Calculated properties

Task: estimate the SevenNet-l3i5 (machine-learned potential) result for Pt3O4 (Pm-3n) (-0.5% uniaxial strain along [001]).
Answer: strain energy E_s 0.186 meV/atom and longitudinal stress in uniaxial tension (+) or compression (−) -0.921 GPa

Task: estimate the r2SCAN result for CrCo7 (P4/mmm) (biaxial ε_∥ = +3%, (001) plane) (remark: doubtful).
Answer: strain energy E_s 7.631 meV/atom and half-trace of the in-plane stress tensor (compression negative) 3.475 GPa

Q: What does MACE-MPA-0 (machine-learned potential) give for YFe2Ge2 (I4/mmm) (biaxial ε_∥ = +0.75%, (001) plane)?
A: The strain energy E_s is 0.437 meV/atom and the half-trace of the in-plane stress tensor (compression negative) is 0.546 GPa.

Q: What does PET-OMat-S (machine-learned potential) give for Ba2IrO4 (I4/mmm) (biaxial ε_∥ = +1%, (001) plane)?
A: The strain energy E_s is 2.110 meV/atom and the half-trace of the in-plane stress tensor (compression negative) is 2.020 GPa.